CH2CHF elimination from F3Si–CH2CHF2 by ωB97M-V (PySCF) → activation energy Ea 1.260 eV, energy of reaction -0.406 eV
O* on strained Be(0001) (ε = +7%) by PET-MAD (a learned potential) → adsorption energy of oxygen at a coverage of 1/4 ML -5.16 eV, incremental adsorption energy of O from 1/4 to 1/2 ML coverage -5.56 eV, differential Ead of O (θ from 1/2 to 1 ML) -6.03 eV, out-of-plane O vibration frequency at 1/4 monolayer 286 1/cm
tin impurity occupying silicon site 1 in plane 3, surrounded by 4 Si, at an amorphous Ti0.50Si0.50 contact on silicon (sample 11) by r2SCAN (VASP, relaxed) → segregation energy relative to the bulk 0.0591 eV, electron SBH shift -0.0264 eV, volume increase due to the dopant 7.40 Å^3
a Σ11(113) grain boundary in Co with F in hole 1, in a 2-fold cell by PET-OMATPES (a learned potential) → GB segregation energy E_seg per defect -0.701 eV, grain boundary energy per unit area 0.0450 J m⁻², grain-boundary free volume 0.539 Å
substitutional P on Si site 1 (1 Ge and 3 Si neighbours) in plane 3 of the a-Ti0.50(Si,Ge)0.50/Si0.5Ge0.5 contact (wide sample 10) by r2SCAN (VASP, relaxed, force limit: 0.01) → segregation energy relative to the bulk -0.922 eV, electron SBH shift -0.301 eV, volume increase due to the dopant -9.23 Å^3
CF(OCH3) insertion into H3Si-AsH2 by OrbMol (a learned potential, on PBE0 structures) → dissociation energy of the complex back to reactants 10.13 kJ/mol, ΔE‡_ins 55.35 kJ/mol, reaction energy E_rxn -121.62 kJ/mol
Si(OH)(SiH3) insertion into H3Si-SiH3 by CCSD(T) at the basis limit → ΔE‡_ins 23.74 kJ/mol, reaction energy E_rxn -178.68 kJ/mol, singlet–triplet gap of the inserting species 119.64 kJ/mol
In for Si in plane 4 (site 1, with 4 Si as neighbours) at a contact of amorphous Ti0.33Si0.67 on Si, sample 2 by r2SCAN (VASP, relaxed) → segregation energy relative to the bulk -0.122 eV, electron SBH shift 0.461 eV, volume increase due to the dopant 4.65 Å^3
In_Si at the a-Ni0.50(Si,Ge)0.50/Si0.5Ge0.5 contact (sample 3, plane 3, site 1, neighbours: 1 Ge, 3 Si) by r2SCAN (VASP, relaxed, spin orbit: False) → segregation energy relative to the bulk -0.177 eV, electron SBH shift 0.269 eV, volume increase due to the dopant 7.43 Å^3
SnCl2 insertion into H3Si-SiH3 by r2SCAN (PySCF) → ΔE‡_ins 145.12 kJ/mol, reaction energy E_rxn -20.92 kJ/mol, singlet–triplet gap of the inserting species 255.11 kJ/mol
a Σ5 twist (100) grain boundary in Cu, second form by r2SCAN (our DFT code, on a learned potential's structure, mesh ang: 45) → grain boundary energy per unit area 1.03 J m⁻²
O/Pt(1 ML)/Ir(111) (3 L O2 dosed at 350 K) by kinetic Monte Carlo on r2SCAN (VASP) → O adatom coverage 0.00 ML
Ga migration along Si³⁺-O-Si⁴⁺ at the Si(111)/SiO2 interface (model A, across site 40, Si-O-Si angle 159°) by PET-MAD (a learned potential) → energy change ΔE of the diffusion jump -0.00757 eV, energy barrier for the hop 0.435 eV
oxygen on -2%-strained Re_ML/Pt/Pd(111) by RPA (VASP) → adsorption energy of oxygen at a coverage of 1/4 ML -3.49 eV
a (20-23) grain boundary in Ru with O in hole 1 and O in hole 2 and C in hole 3 and O for its tight atom by PET-MAD (a learned potential) → GB segregation energy E_seg per defect -1.30 eV, grain boundary energy per unit area -1.25 J m⁻², grain-boundary free volume 1.08 Å
O hopping along O-Si⁴⁺-O at a Si(110)/SiO2 interface, model G (around 33: Si-O-Si 147° and 150°) at -0.1% strain by PET-MAD (a learned potential) → energy change ΔE of the diffusion jump 0.320 eV, energy barrier for the hop 0.669 eV